{"compound": "missing O atom near the interface of amorphous HfO2 with amorphous In2O3", "system": "4-coordinated site (all In) in amorphous In2O3, 6.5 Å away from interface 1", "method": "r2SCAN", "remark": "one site in one model; a charge may be bound only by the small cell; a lower structure may be missing; the same calculation in HSE06 missed its lab check", "effective correlation energy U (charge +1) [eV]": -0.01}
{"compound": "C_Si defect near the polar-face SiO2/4H-SiC interface", "system": "z = 3.2 Å on the 4H-SiC side of interface 1 (Si-face (0001) 4H-SiC against SiO2), bonded to 4 C atoms", "method": "HSE06", "remark": "one site in one model; this method missed its lab check", "effective correlation energy U (charge 0) [eV]": 3.74}
{"compound": "O_i in a-In-Ga-Zn-O (In:Ga:Zn = 3:2:1)", "system": "mean value over the sites", "method": "HSE06 (relaxed in HSE06)", "remark": "a learned potential made the glass; not checked against measurements, and a related check on crystals missed", "effective correlation energy U [eV]": -0.79}
{"compound": "self-trapped holes (a peroxide at charge +2) in amorphous In-Ga oxide (In:Ga = 1:2)", "system": "on atoms within a few Å of an O site at the top of the valence band, originally bonded to Ga at 1.84 Å, Ga at 1.87 Å, Ga at 1.89 Å", "method": "r2SCAN", "remark": "a learned potential made the glass; not checked against measurements, and a related check on crystals missed; a single hole may be bound too weakly; one site in one model; the holes would rather be in the valence band", "effective correlation energy U [eV]": -0.37}